DFT results

At the MACE-MPA-0 (machine-learned potential) level, the lead titanium tin oxide Pb2TiSnO6 (No. 123) shows an isotropic shear modulus μ (Hill approximation) of 80.81 GPa, a VRH Young's modulus of 207.7 GPa, a second-order elastic constant C11 of 274.2 GPa, a second-order elastic constant C12 of 109.3 GPa, a second-order elastic constant C13 of 106.2 GPa and a second-order elastic constant C33 of 259.2 GPa.